DFT results

[DFT (r2SCAN)] Ru (space group Fm-3m), Zr substituting for Ru at the (111) coherent twin boundary: Bader charge of Zr (on the site nearest the fault plane) = 1.58 e, distance from Zr to its nearest atom (on the site nearest the fault plane) = 2.719 Å, Bader charge of Zr (far from the fault) = 1.60 e, distance from Zr to its nearest atom (far from the fault) = 2.756 Å, relaxation volume (far from the fault) = 7.6 Å³
[HSE06 on r2SCAN geometries] amorphous InGaZnO₄ cooled from the melt at 3 K/ps, In atom (bonded to 5 O; 3.98 Å from the defect) at an O vacancy holding one H (charge -1; as H on metal; the missing O was bonded to 2 In, 1 Ga and 1 Zn; nearest metals In at 1.3 Å, In at 2.1 Å, Ga at 2.3 Å, Zn at 2.7 Å and Ga at 3.4 Å) (remark: such values missed their lab check, which had only other elements; a learned potential made the glass; metals trap two of the electrons, and in HSE06 such forms are almost never as stable as charge +1): quadrupole coupling C_Q of ¹¹⁵In = 382 MHz
[ωB97X-D3(BJ)] gaseous SiCl2(OMe2), name: dichloro(dimethyl ether)silicon: shortest Si-Cl distance (center to ligand) = 2.117 Å, longest Si-Cl distance (center to ligand) = 2.134 Å, Si-O distance = 2.014 Å, Cl-Si-Cl angle = 100 degrees, smallest Cl-Si-O angle = 91 degrees, largest Cl-Si-O angle = 93 degrees
[r2SCAN on HSE06 geometries] 4H-CSi, C–F complex (Cᵢ–Fᵢ), 4H polytype, charge -2, spin 1/2, about Cs symmetry, nucleus: Si with 4 C at 1.80 to 1.93 Å and 1 F at 1.91 Å, 1.8 Å from the atom with the most spin, mean of 2 alike: net spin on the atom (in its Voronoi cell) = 0.031 electrons
[DFT (r2SCAN)] C at the Cu/TiN coincidence phase boundary with (111) planes facing each other and Ti-terminated TiN, substitutional solute on the Cu sublattice at 0.2 Å from the interfacial plane, 0.66 nm² per solute, 4:3 supercell matching, rotation 30°, in-plane strain in TiN of -2.4% and -2.4% (remark: not checked against measurements; an idealized interface, with no sites tried inside the TiN): segregation energy from an interstitial site in bulk Cu (negative if bound) = -1.12 eV
[hybrid DFT (HSE06)] alpha-quartz SiO2 (space group P3221), Al on Si's site next to Ge on Si's site, charge 0, spin 1/2, about C1 symmetry, nucleus: O with 1 Si at 1.60 Å and 1 Al at 1.71 Å, 2.63 Å from the atom with the most spin (remark: HSE06, which gave the structure, may spread the hole too far): isotropic ¹⁷O hyperfine coupling a = -19.2 MHz, axial ¹⁷O hyperfine coupling b (A∥ = a + 2b) = -23.9 MHz, net spin on the atom (in its Voronoi cell) = 0.141 electrons, net s spin on the atom (in its PAW sphere) = 0.003 electrons, net p spin on the atom (in its PAW sphere) = 0.124 electrons
[hybrid DFT (HSE06)] Si, Au–H complex (Au(Si)–Hᵢ), charge -1, spin 1/2, about C1 symmetry, nucleus: Si with 3 Si at 2.32 to 2.34 Å, 1 H at 2.40 Å and 1 Au at 2.41 Å, 4.08 Å from the atom with the most spin (remark: rough, as it's sensitive to the k-mesh; the isotropic part lacks core polarization): principal ²⁹Si hyperfine value (smallest in size) = 23.9 MHz, principal ²⁹Si hyperfine value (middle in size) = 25.6 MHz, principal ²⁹Si hyperfine value (largest in size) = 29.0 MHz
[B2GP-PLYP-D3(BJ)//ωB97X-D3(BJ)] gaseous W(NMe2), name: (dimethylamido)tungsten (remark: not checked against measurements; spin-contaminated): anion vertical detachment energy = 0.52 eV
[scalar-relativistic LDA] manganese–barium neutral-atom pair in isolation, lowest electronic state found, relative to the separated-atom limit (remark: not checked against measurements): interaction energy (0.3 Å apart) = 8568.8 eV, interaction energy (0.35 Å apart) = 5779.9 eV, interaction energy (0.4 Å apart) = 4054.7 eV, interaction energy (0.45 Å apart) = 2895.4 eV, interaction energy (0.5 Å apart) = 2067.1 eV, interaction energy (0.6 Å apart) = 1110.3 eV
[r2SCAN+rVV10] silicon-doped tetragonal-phase ZrO₂ (P42/nmc), doping level 3.12% of cation sites, cell and ions relaxed to zero stress, single Zr₃₁SiO₆₄ SQS cell: mean Born effective charge of Si = 3.79 e, mean Born effective charge of Zr = 5.44 e, mean Born effective charge of O = -2.69 e
[r2SCAN+rVV10] a free-standing (100) film of 6 cation layers cut from non-polar orthorhombic (Pbcn) ZrO2, indexed on a 5.0 × 5.6 × 5.2 Å cell, with 2 H2O taken up on each face per 29 Å² cell (remark: not checked against measurements; the Pbcn crystal isn't quite a minimum): mean bond length in cation layer 1 (counted from the surface, mean of both faces) = 2.154 Å, mean bond length in cation layer 2 (counted from the surface, mean of both faces) = 2.105 Å, mean bond length in cation layer 3 (counted from the surface, mean of both faces) = 2.102 Å
[rev-vdW-DF2] saturated AlN(10-10) with one Al–NH₂ bond per topmost Al and one N–H bond per topmost N, band of the bend of NH bonded to three Al (the 2nd highest in wavenumber of 3 such; one mode per cell) at the reacting site after the step N-H* + HfCl4 → N-HfCl3* + HCl, simulation cell of 0.9 nm² (remark: not checked against measurements; the product may have lower forms): infrared intensity (per cell, field normal to the surface) = 6.3 km/mol
[r2SCAN+rVV10] monoclinic (P21/c) HfO2 with Y on 6.25% of the cation sites, Sc on 6.25% of the cation sites and compensating vacancies on 3.12% of the O sites, stress-free, one quasi-random Hf28Y2Sc2O62 cell: effective coordination number of Y = 6.7, mean bond length of Y = 2.266 Å, effective coordination number of Hf = 6.6, mean bond length of Hf = 2.121 Å, effective coordination number of Sc = 5.8, mean bond length of Sc = 2.107 Å
[r2SCAN+rVV10] wurtzite ZnO containing 16.7 at.% magnesium relative to total cations, (0001) film, -3% biaxial strain, Zn₄₀Mg₈O₄₈ SQS cell, homogeneous polarization switching via the h-BN-like structure (remark: this method missed its lab check; real films switch at far lower fields): intrinsic coercive field from the path's steepest slope (forward) = 51.5 MV/cm, intrinsic coercive field from the path's steepest slope (backward) = 49.0 MV/cm
[r2SCAN on r2SCAN+rVV10 geometries] amorphous Si4O5N2, reaction Si-O + NH3 → Si-NH2 + H-O of one molecule with one Si-O bond, at one 1.62 Å bond picked as typical, with the attacked Si bonded to 3 O and 1 N, and the leaving O to 2 Si at an angle of 124° to the bond (remark: the same calculation in r2SCAN+rVV10 missed its lab check on reaction energies; a learned potential made the glass; other bonds change too; the attacked bond doesn't fully break): reaction energy (from the free gas and the empty glass, negative if favourable) = 1.67 eV
[PBEsol with a finer k-mesh on r2SCAN+rVV10 geometries] (0001)-oriented wurtzite GaN between short-circuited oxygen-terminated RuO₂(101) electrodes, d = 8 cation planes, rutile RuO₂ strained to be commensurate with the film, one domain (remark: the same calculation in r2SCAN+rVV10 missed its lab check; the electrode is strained by up to 5.2%; an electrode reconstructed; an interface reacted; includes any change in the interface's bonding): change in the electron barrier on polarization switching (pointing away from the electrode minus toward it) = 0.71 eV
[LAK on r2SCAN geometries] amorphous In-Ga-Zn oxide (In:Ga:Zn = 3:1:2), O atom (bonded to 3 In and 1 Zn; 3.80 Å from the defect) at interstitial H (charge +1; as a hydroxyl; nearest metals In at 2.4 Å, In at 2.6 Å, In at 2.8 Å, In at 2.9 Å and In at 3.4 Å) (remark: such values missed their lab check; a learned potential made the glass): quadrupole coupling C_Q of ¹⁷O = 3.99 MHz
[LAK + Boltzmann transport with a constant mean free path] NP-LaPtSn, r2SCAN-optimized geometry with lattice parameters b < a < c (remark: not checked against measurements): transverse orbital magnetoresistance Δρ/ρ (averaged over three axes, with field times mean free path at 100 T nm) = 2.5 %, transverse orbital magnetoresistance Δρ/ρ (averaged over three axes, with field times mean free path at 1000 T nm) = 50 %, longitudinal orbital magnetoresistance Δρ/ρ (averaged over three axes, with field times mean free path at 100 T nm) = 1.2 %, longitudinal orbital magnetoresistance Δρ/ρ (averaged over three axes, with field times mean free path at 1000 T nm) = 22 %
[r2SCAN ΔSCF on HSE06 geometries] GeO2 on Ge(001) (model 2), Ge atom (bonded to 4 Ge at 2.45 to 2.46 Å; 8.6 Å into the Ge from the interface) in a stack (remark: atoms' shifts narrowly missed their lab check; one small model of the interface): core-level Ge 2p binding-energy shift (relative to the mean line inside the Ge) = 0.00 eV
[harmonic transition-state theory on rev-vdW-DF2] CHNH(ads) → CH(ads) + NH(ads) on Si-terminated t-MoSi₂(112) (remark: this method missed its lab check on barriers; the surface itself rearranges): log10 of the backward rate constant in s⁻¹ (300 °C, per site at unit coverages) = -4.2
[r2SCAN ΔSCF] α-Al2O3 (space group R-3c), C on Al's site next to C on O's site, charge -3, atom: Al with 6 O at 1.83 to 2.29 Å and 1 C at 2.06 Å, 2.1 Å from the defect (remark: such values missed their lab check, which had only other elements): core-level Al 2p binding-energy shift (relative to the perfect crystal) = -0.92 eV, initial-state part of the Al 2p shift (relative to the perfect crystal) = -0.76 eV, final-state (screening) part of the Al 2p shift (relative to the perfect crystal) = -0.16 eV
[scalar-relativistic r2SCAN] nickel–indium neutral-atom pair in isolation, energetically most favorable electronic state identified: energy of the next electron configuration found above the lowest (0.8 Å apart) = 0.70 eV, energy of the next electron configuration found above the lowest (1.1 Å apart) = 0.30 eV, energy of the next electron configuration found above the lowest (1.2 Å apart) = 0.57 eV, energy of the next electron configuration found above the lowest (1.3 Å apart) = 0.12 eV, energy of the next electron configuration found above the lowest (1.4 Å apart) = 0.39 eV, energy of the next electron configuration found above the lowest (1.5 Å apart) = 0.78 eV
[DD-PBE0 on HSE06 geometries] rutile O₂Sn (space group P4₂/mnm), O vacancy, charge +1, spin 1/2, about C2v symmetry, nucleus: Sn with 6 O at 2.05 to 2.09 Å, 3.7 Å from the atom with the most spin, mean of 4 alike: net spin on the atom (in its Voronoi cell) = 0.004 electrons
[HSE06 on r2SCAN+rVV10 geometries] a free-standing (001) film of 3 cation layers cut from tetragonal (P42/nmc) Hf0.5Zr0.5O2, indexed on a 3.6 × 3.6 × 5.2 Å cell, Hf and Zr in alternate planes, bare (remark: not checked against measurements): surface energy (mean of both faces) = 1.3 J/m², energy relative to the bulk monoclinic (P21/c) phase = 793.5 meV per cation, energy of the crystal that it was cut from relative to the bulk monoclinic (P21/c) phase = 124.3 meV per cation, magnitude of the difference between its faces' vacuum levels = 0.01 eV
[r2SCAN+rVV10] zinc blende GaN co-doped with 25% Ca and 25% Zr on the cation sites, cell and ions relaxed to zero stress, single Ga₂₄Ca₁₂Zr₁₂N₄₈ SQS cell (remark: not checked against measurements): lattice constant a = 4.800 Å
[DFT (r2SCAN)] P solute at the Cu Σ5(310)[001] STGB (fcc), solute concentration per unit boundary area: 1.24 nm⁻² (remark: this method missed its lab check): segregation energy from its most stable site in bulk Cu (negative if bound) (most stable site) = -0.76 eV
[DD-r2SCAN] CuAu-I ordered In₀.₅Ga₀.₅As, Ga vacancy, μ_tot(q = -2) = 1 μB, μ_tot(q = -3) = 0 μB (remark: such values missed their lab check): emission width at 0 K (hole capture at charge -3) = 0.07 eV
[ωB97M-V//r2SCAN+rVV10] ZnF₂ (110), reaction Zn* + 2 F* + PMe3(g) → Zn vacancy + ZnF2(PMe3)(g) at a top Zn atom (originally bonded to 5 F), cell area 1.65 nm² (remark: not checked against measurements): overall reaction energy per atom removed = 2.86 eV
[r2SCAN+rVV10] rs-Al₀.₈₃Sc₀.₁₇N with 8.33 cation% Y, cell and ions relaxed to zero stress, single Al₃₆Sc₈Y₄N₄₈ SQS cell: volume per cation site = 18.76 Å³
[r2SCAN+rVV10] polar Pca2₁ Hf₀.₅Zr₀.₅O₂ containing Mg on 6.25% of cation sites together with compensating O-site vacancies on 3.12% of O sites, σ = 0, Hf₁₅Zr₁₅Mg₂O₆₂ SQS (one configuration), monodomain, direction 1 = longest axis, direction 3 = +P defined from the fluorite structure (remark: not checked against measurements): elastic constant C11 = 354 GPa, elastic constant C22 = 385 GPa, elastic constant C33 = 395 GPa, elastic constant C23 = 132 GPa, elastic constant C13 = 109 GPa, elastic constant C12 = 142 GPa
[PBEsol on HSE06 geometries] bixbyite In₂O₃, F interstitial, charge 0, spin 1/2, about C1 symmetry, nucleus: In with 5 O at 2.11 to 2.21 Å and 1 F at 2.12 Å, 3.16 Å from the atom with the most spin (remark: the isotropic part lacks core polarization): isotropic ¹¹⁵In hyperfine coupling a = -7.22 MHz, axial ¹¹⁵In hyperfine coupling b (A∥ = a + 2b) = -0.29 MHz
[transition-state theory on optB88-vdW//r2SCAN+rVV10] W(110) (clean surface), reaction HfCl4 → HfCl3* + Cl* at a full inhibitor layer of 1-hexyne (bound by BuCCH → C6H9* + ½ H2; 5.4 per nm²), less one molecule per cell,, A = 1.48 nm², P = 10 Pa (remark: not checked against measurements; from a constrained structure, not a true saddle; other bonds change too; the top may be a constrained point on the way into the layer; with estimated vibrations): log10 of the reverse rate constant in s⁻¹ (250 °C) = 4.6